Computed values

Compound & Space group & System & Functional & Remark & Electron affinity [eV] \\
\hline
3R-molybdenum diselenide & - & sheet, 3 layers & PBE0@PBE & doubtful & 3.47 \\
InBNP & P3m1 & (11-20) face, 8.4 Å film & DFT-PBE & - & 4.35 \\